Calculated properties

* TaNbSe3 in P21/m: r²SCAN calculated band gap E_g 0.00 eV